Simulation summary

crystal & symmetry & theory & VRH shear modulus G [GPa] & polycrystalline Young's modulus (Hill) [GPa] & ν (Hill average) & polycrystalline P-wave velocity [km s⁻¹] & S-wave velocity of the polycrystalline material [km s⁻¹] & θ$_{D}$ from the mean sound velocity [K] \\
\hline
Al2BiSbO8 & Immm, No. 71 & MACE-MPA-0 (machine-learned potential) & 102.5 & 260.9 & 0.272 & 7.174 & 4.013 & 595.4 \\